DFT results

Lu2Sc2Sn3 in P-6m2, at 6 GPa; GGA-PBEsol (remark: doubtful); near-Fermi-level density of states (DOS, window half-width ≈ 0.2 eV): 0.582 states/eV per atom
C49 titanium disilicide in Cmcm, +1.5% biaxial strain in the (001) plane, other dimensions held; GGA-PBEsol (remark: doubtful: the average over energy may be far from the value at the Fermi level itself, and can even change the other way); near-Fermi-level density of states (DOS, window half-width ≈ 0.2 eV): 0.274 states/eV per atom
ordered InTe0.5S0.5 in P4/mmm; PW91; near-Fermi-level density of states (DOS, window half-width ≈ 0.2 eV): 0.482 states/eV per atom
AuAg2 in I4/mmm; GGA-PBE; near-Fermi-level density of states (DOS, window half-width ≈ 0.2 eV): 0.263 states/eV per atom; average electron speed at the Fermi level: 12.35 10⁵ m/s
MgY2GeS6 in P-6m2; DFT-LDA; near-Fermi-level density of states (DOS, window half-width ≈ 0.2 eV): 0.375 states/eV per atom
AgAu2Pt in F-43m; revPBE; near-Fermi-level density of states (DOS, window half-width ≈ 0.2 eV): 0.320 states/eV per atom; average electron speed at the Fermi level: 9.158 10⁵ m/s
SrCu2Ga in R-3m, +0.5% uniaxial strain along [0001]; WC; near-Fermi-level density of states (DOS, window half-width ≈ 0.2 eV): 0.479 states/eV per atom; average electron speed at the Fermi level: 6.341 10⁵ m/s
iron dichloride, ultrathin sheet, on the lattice of MgCl2; GGA-PBEsol; near-Fermi-level density of states (DOS, window half-width ≈ 0.2 eV): 0.943 states/eV per atom; spin polarization around the Fermi energy: -100 %; maximum site-projected spin moment: 3.431 Bohr magnetons
ordered Ti0.5Hf0.5 in Pmm2; r²SCAN; near-Fermi-level density of states (DOS, window half-width ≈ 0.2 eV): 0.783 states/eV per atom
SnCdTe2 in C2/m, on the lattice of SnGeTe2; GGA-PBEsol; near-Fermi-level density of states (DOS, window half-width ≈ 0.2 eV): 0.280 states/eV per atom; average electron speed at the Fermi level: 6.687 10⁵ m/s
cubic perovskite BaNbO3; GGA-PBE; near-Fermi-level density of states (DOS, window half-width ≈ 0.2 eV): 0.258 states/eV per atom
cubic LaCuO3, started as Pm-3m; r2SCAN+D4; near-Fermi-level density of states (DOS, window half-width ≈ 0.2 eV): 0.220 states/eV per atom
Hf2WC3 in I4/mmm; GGA-PBE; near-Fermi-level density of states (DOS, window half-width ≈ 0.2 eV): 0.343 states/eV per atom
Ti4MoAl3 in Cm, -1% biaxial strain in the (100) plane; GGA-PBEsol; near-Fermi-level density of states (DOS, window half-width ≈ 0.2 eV): 0.789 states/eV per atom; E(ε) − E(0): 2.483 meV per atom; mean in-plane stress (negative in compression): -2.156 GPa
LaYCu2Sb4 in P4mm; r²SCAN; near-Fermi-level density of states (DOS, window half-width ≈ 0.2 eV): 0.282 states/eV per atom
tetratantalum hafnium pentacarbide in R-3m, +1% biaxial strain in the (0001) plane; GGA-PBEsol; near-Fermi-level density of states (DOS, window half-width ≈ 0.2 eV): 0.268 states/eV per atom; E(ε) − E(0): 4.312 meV per atom; mean in-plane stress (negative in compression): 6.138 GPa